First-principles data

| Formula | Functional | Remark | Result |
|---|---|---|---|
| P42/mnm SnO2(100) on I41/amd TiO2(101) | r2SCAN+rVV10 | - | work of separation W_sep 0.941 J/m2; shortest nearest-neighbour distance across the interface 1.74 Å; potential step due to the interface dipole 1.06 eV |
| WC (11-20) contact to SnO2 (101), coincidence cell 2 | r2SCAN+rVV10 with HSE06 band edges | this method failed a lab check: a barrier's change between two metals on one substrate | n-type Schottky barrier height 0.137 eV; p-type Schottky barrier height 2.72 eV |